Calculated properties

Task: estimate the ωB97X-D3(BJ) result for gaseous MoMeF3⁺ (doublet, cation of: trifluoro(methyl)molybdenum).
Answer: maximum F–Mo–F valence angle 123 °